First-principles data

[HSE06] GaAl3SbAs3 (Pm) (remark: doubtful: it includes the strain energy of another functional's geometry): ΔH_mix relative to GaAl3Sb4 (Pm) and GaAl3As4 (Pm) = 27.40 meV per atom
[HSE06] GaAl3Sb3As (Pm) (remark: doubtful: it includes the strain energy of another functional's geometry): ΔH_mix relative to GaAl3Sb4 (Pm) and GaAl3As4 (Pm) = 22.22 meV per atom